rhombohedral Ni₂Pt₃Co₂ [R3m] by r2SCAN (remark: doubtful: it includes the strain energy of another functional's geometry) -> enthalpy of formation 0.00 eV/atom
NbVO5 [Pnma] by evGW0@r²SCAN -> theoretical maximum gap around the Fermi energy 3.760 eV, theoretical HOMO-LUMO energy gap ΔE_HL 3.760 eV